compound	space group	method	theoretical energy band gap [eV]
cubic DyAuPb	F-43m, cubic	hybrid DFT (HSE06)	0.0